Calculated properties

* CH3CH(CH3)O* dissociation to CH3C(CH3)O* + H* at the (110) surface of molybdenum: RPBE//rev-vdW-DF2 activation energy (E_a) relative to the adsorbed reactant state 0.97 eV
* H loss from cyclo[C(CHCH)CH(O)CHCHCHCH]* to the surface, giving cyclo[C(CHC)CH(O)CHCHCHCH]* + H*, on Ru(10-11): rev-vdW-DF2 (remark: this method missed its lab check) activation energy (E_a) relative to the adsorbed reactant state 0.45 eV